DFT results

gas-phase reaction Ga(iPr-amd) → Ga + iPr-amd, iPr-amd: N,N'-diisopropylacetamidinato / a collision-limit estimate on CCSD(T)//PBE0-D3(BJ) (remark: not checked against measurements) / log10(k∞,max/s⁻¹) at 200 °C: -23.2 / log10(k∞,max/s⁻¹) at 300 °C: -16.2 / log10(k∞,max/s⁻¹) at 400 °C: -11.3
reaction Rh(EtCp)* → Rh* + (EtCp)* on Rh(211) / non-spin-polarized r2SCAN+rVV10//rev-vdW-DF2 in VASP (remark: the same calculation in rev-vdW-DF2 missed its lab check; these minima needn't be the lowest) / Ea,fwd (from the adjacent pre-TS minimum): 0.058 eV / reverse barrier from the local minimum just after the transition state: 0.319 eV
a-InGaZnO (In:Ga:Zn = 4:1:1), In atom (bonded to 5 O at 2.08 to 2.24 Å), defect-free, quenched sample 1 / HSE06 on r2SCAN geometries (remark: such values missed their lab check, which had only other elements; a learned potential made the glass) / ¹¹⁵In quadrupolar coupling constant C_Q: 296 MHz
strontium-doped ZrO2 in the polar Pca2_1 phase, Sr on 6.25% of cation sites with compensating V_O on 3.12% of O sites, stress-free, one quasi-random Zr30Sr2O62 cell, uniform polarization reversal with oxygen crossing the cation planes, through Pbcm / HSE06 on r2SCAN+rVV10 geometries / calculated energy gap (at the transition state): 4.8 eV
monoclinic hafnium dioxide, Ta_i center, net spin 1 μB at charge +2 and 0 μB at charge +1 / DD-r2SCAN / offset ΔQ of the potential energy curve minima for charge states +2 and +1: 2.53 amu^½ Å / maximum ionic displacement between the +2 and +1 charge states: 0.13 Å
low-density amorphous InGaZnO4 (5.53 g/cm³), Ga atom (bonded to 5 O; to 4 O without the defect; 2.60 Å from the defect) at interstitial H (charge -1; as a hydroxyl; nearest metals Ga at 2.6 Å, Ga at 2.7 Å, Zn at 2.8 Å, In at 2.9 Å and In at 3.0 Å) / r²SCAN (remark: such values missed their lab check; a learned potential made the glass; metals trap two of the electrons, and in HSE06 such forms are almost never as stable as charge +1; includes a lasting rearrangement of the glass) / ⁷¹Ga quadrupolar coupling constant C_Q: -17.1 MHz / quadrupolar asymmetry parameter ηQ: 0.64
tetragonal (P42/nmc) Hf0.5Zr0.5O2 with Mg on 3.12% of the cation sites and compensating vacancies on 1.56% of the O sites, stress-free, one quasi-random Zr16Hf15MgO63 cell / HSE06 on r2SCAN+rVV10 geometries (remark: not checked against measurements) / calculated energy gap (counting any defect levels): 5.8 eV
a shorted capacitor of polar (Pca21) Hf0.5Zr0.5O2 (001) between W(110) electrodes, 8 cation planes thick, ordered alloy, bcc W strained to fit the film, abrupt single-domain model, polarization counted from cubic fluorite, with La in place of all the outermost cations and 1/2 O removed for each outermost cation at its top interface, polarized away from the top interface, at the interface that the polarization points toward / r2SCAN+rVV10 (remark: not checked against measurements) / number of contacts per unit area between film Hf and electrode W atoms: 15.1 per nm² / min. contact length (film Hf to electrode W): 2.86 Å / mean separation of film Hf and electrode W atoms in contact across the interface: 3.32 Å
wurtzite Al0.75Sc0.25N with compensating vacancies on 2.08% of the cation sites and compensating vacancies on 2.08% of the N sites, stress-free, one quasi-random Al35Sc12N47 cell / r²SCAN / longitudinal wave velocity along the c axis at constant electric displacement: 8.92 km/s
SiH3 adsorbed on Si(100)-(2×1), with one Cl on each dimer atom, coverage 0.85 per nm², reacted: SiH3Cl (with Cl from the surface, unbound) / HSE06-D3//r2SCAN+rVV10 (remark: not checked against measurements; other products may be lower) / reactive adsorption energy E_ads vs. gas-phase adsorbate (more negative = stronger binding): -0.91 eV
CHCHCHCHCHC* dissociation into CHCHCCHCHC* and H* on the Si-terminated C49-TiSi2(021) surface (a < c < b) / harmonic transition-state theory on optB88-vdW//rev-vdW-DF2 (remark: the same calculation in rev-vdW-DF2 missed its lab check on barriers; the barrier may be far too high, as the path may not begin at the reactant's lowest pose) / log10 of the forward rate coefficient in s⁻¹ at 200 °C: 7.0 / log10 of the forward rate coefficient in s⁻¹ at 300 °C: 8.1 / log10 of the forward rate coefficient in s⁻¹ at 400 °C: 8.9
single In atom on free-standing graphene with a V_C monovacancy, 6% biaxial tensile strain, at the transition state for passing through / r2SCAN+rVV10 / d⊥ from the sheet mid-plane: 0.00 Å / Bader charge on the In atom: 1.24 e / Hirshfeld spin population of In, N↑ − N↓: 0.07 Bohr magnetons / total spin magnetic moment: 1 Bohr magnetons / shortest In-C distance: 1.94 Å / distortion energy of the sheet: 1.06 eV